Simulation summary

[DFT-PBEsol] Sr2Bi2Cu2S4TeSe in Amm2: directionally averaged hole effective mass (harmonic mean) = 0.611 m_e
[mBEEF] AuTeSe in P2/c, No. 13, neutral missing Au atom (v_Au) (4-fold site), 24-site supercell: electronic density of states near the Fermi level (within about 0.4 eV) = 0.420 states/eV per atom
[mBEEF] GaAlNAs in Pmn2₁, No. 31: electronic density of states near the Fermi level (within about 0.4 eV) = 0.035 states/eV per atom
[DFT-HSE06] MgPt₃ in Cmmm, No. 65: incompressibility = 206 GPa
[DFT-HSE06] BaRh₂GaAs in I4mm, No. 107, (100)-oriented surface, 8.4 Å slab: electronic density of states near the Fermi level (within about 0.2 eV) = 0.392 states/eV per atom
[DFT-PBEsol] SrLaPt2As2 in P-3m1: electronic density of states near the Fermi level (within about 0.2 eV) = 0.316 states/eV per atom, G_VRH = 40.29 GPa, modulus of elasticity (Hill average) = 105.7 GPa, c11 = 193.5 GPa, c12 = 114.2 GPa, c13 = 43.28 GPa
[r²SCAN+rVV10] Pt₂Co₂SiGe in P4mm, No. 99, substitutional Ni on the Co site (Ni_Co), doped with 25% nickel (remark: doubtful): total magnetic moment per cell = 0.124 μB, largest single-site spin moment (m_max) = 0.059 μB
[DFT (LDA)] ZrTi2N in Cmmm: electronic density of states near the Fermi level (within about 0.4 eV) = 0.621 states/eV per atom
[DFT-HSE06] SrMg₂Zn₂ in I4/mmm, No. 139, (100)-oriented surface, 8.8 Å slab: theoretical band gap = 0.00 eV
[DFT-HSE06] chalcopyrite InGaSb₂, (110)-oriented surface, 11.2 Å slab: specific surface energy = 0.48 J m⁻²
[DFT-HSE06] MgCdZn₂O₄ in Pmm2, No. 25, substitutional Hg on the Zn site (Hg_Zn), 1 of 8 replaced: theoretical maximum gap around the Fermi energy = 2.007 eV, theoretical HOMO-LUMO energy gap ΔE_HL = 2.007 eV
[rVV10] Bi2OS2 in C2/m, sheet, 1 layer: energy of cleavage = 0.49 J m⁻²